In diffusion along the Σ5 (210)[001] symmetric tilt grain boundary in fcc Cu by DFT (PBEsol) (remark: the same calculation in r2SCAN missed its lab check; may depend on the cell's width) → migration barrier of the pair of substitutional In and a vacancy on Cu sites (along [001]) 1.41 eV, migration barrier of the pair of substitutional In and a vacancy on Cu sites (along [1-20]) 1.41 eV